Calculated properties

Crystal	System	Functional	Remark	Thermodynamic transition level ε(+3/+1) relative to the 4H-SiC valence band maximum [eV]	Thermodynamic transition level ε(+1/0) relative to the 4H-SiC valence band maximum [eV]	Thermodynamic transition level ε(0/-1) relative to the 4H-SiC valence band maximum [eV]
a C vacancy with added 3 H near the interface of SiO2 on the polar faces of 4H-SiC	3.8 Å into the 4H-SiC from interface 1, the Si face, (0001), of 4H-SiC against SiO2	HISS	one site in one model; the same calculation in HSE06 missed its lab check	0.14	2.36	2.99